Simulation summary

r2SCAN run on V₃Pt₂ (Fmmm, #69) finished: lattice constant a = 3.773 Å, lattice constant b = 3.777 Å, lattice constant c = 19.67 Å, density = 12.87 g/cm³, mean distance to the nearest neighbour = 2.669 Å, mean distance from Pt to its 12 nearest neighbours = 2.702 Å
mBEEF run on Fe₄Ni₅, (100) thin film, ≈11-Å-thick layer, film plane {110} in the underlying cubic frame, outermost Fe exchanged for Ru finished: calculated band gap = 0.0 eV
PBEsol run on ordered Ta₀.₅Nb₀.₅P (Pc, #7), O-for-P substitution (OP) (next to 1 Nb and 5 Ta), site fraction 1/16 finished: substitution energy = 0.0 eV
r2SCAN run on Ti₄CoZn₃ (110) (P4/mmm, #123), 6.4 Å thick film finished: net magnetic moment = 0.4 μB/atom
PBEsol run on CoPt₂Cu (112̄0) (R3̄m, #166), 13.4 Å thick film finished: net magnetic moment = 0.6 μB/atom
LDA run on Ti10Ga3As3 (P-62m), neutral Ti interstitial, 48-atom cell, from the pure elements (remark: doubtful: it includes the strain energy of another functional's geometry) finished: formation energy = 1.5 eV
r2SCAN+rVV10 run on W₂CrSe₄Te₂ (P3m1, #156), Bi-for-Se substitution (BiSe) (site 1 of 4), site fraction 1/16 (remark: doubtful) finished: change in volume per atom = 3.796 %
PBEsol run on Sr₃Au₂Al₇ (C2/m, #12), Hg-for-Al substitution (HgAl) (7-fold site), site fraction 1/21 finished: substitution energy = 0.0 eV
MACE-MPA-0 (machine-learned potential) run on Sr2NiH5 (I4mm) finished: bulk modulus = 45 GPa
LDA run on AgCu2Al2 (P4/mbm), (101) surface, 10.3 Å film finished: density of states within about 0.2 eV of the Fermi level = 0.331 states/eV per atom
BEEF-vdW run on Ni₂Zn₂Ge (101̄0) (P3̄m1, #164), 6.8 Å thick film finished: density of states within about 0.2 eV of the Fermi level = 0.537 states/eV per atom
TPSSh run on MgAl₂O₄ (Cmcm, #63), Cd-for-Al substitution (CdAl), site fraction 1/20 finished: calculated widest gap near the Fermi level = 4.915 eV, calculated gap between filled and empty levels = 0.999 eV, net spin moment of the cell = 1 μB, largest spin moment on one atom = 0.317 μB